DFT results

orthorhombic MnCoAs (space group Pnma); DFT-r2SCAN; bulk elastic modulus 91 GPa
orthorhombic TcFe2Co (space group Cmcm); DFT-PBEsol; bulk elastic modulus 322 GPa
tetragonal Cs3MnBr5 (space group I4/mcm); r2SCAN+U+rVV10; bulk elastic modulus 14 GPa
Ta2Co3Ni (space group R-3m); DFT-r2SCAN; bulk elastic modulus 222 GPa